We ran DFT-PBE on monoclinic titanium aluminum silicide (Ti₄Al₃Si₅) (Cm, monoclinic) and found that its density of states within about 0.4 eV of the Fermi level is 0.444 states/eV per atom.
When rhombohedral ordered Si₀.₅Sn₀.₅ (101̄1) (R3̄m, rhombohedral) (7.1 Å film, hydrogen-capped) is calculated with DFT-PBEsol, the distance between the film's outermost nuclei other than H is 6.108 Å and the shortest distance between two atoms other than H is 2.353 Å.